DFT results

Calculations on a Zn atom (neighbours O at 1.89, 1.97, 1.97 and 2.05 Å; nearest metal Zn at 2.77 Å) in amorphous InGaZnO4 of low density (5.24 g/cm³) (defect-free, quenched sample 1) with r2SCAN (remark: not checked against measurements; a learned potential made the glass) yield an initial-state zinc 1s core-electron binding energy minus its mean value in the film without defects of 0.09 eV.